Simulation summary

Compound & Space group & Theory & Formation energy [eV/atom] \\
\hline
AlGaInP₃ & Cmc2₁ & HSE06 & -0.51 \\